Computed values

Crystal; Theory; ΔrS(298 K, 1 bar) [J/(mol K)]; ZPE correction to ΔH_rxn [kJ mol⁻¹]
gas-phase SiH2Cl2 activation by Ru(CO)4 through oxidative addition to yield RuH(SiHCl2)(CO)4; ωB97X-D3(BJ); -177.3; 5.1